DFT results

When GaCl (gallium(I) chloride) [Fm-3m, #225] is calculated with HSE06 with spin-orbit coupling where it matters, averaged at 300 K, the direction-averaged hole mass from HSE06 is 0.37 m_0.

We ran HSE06 with spin-orbit coupling where it matters, averaged at 300 K, over all directions on ZrNF [Pmmn] and found that its direction-averaged hole mass from HSE06 is 0.79 m_0.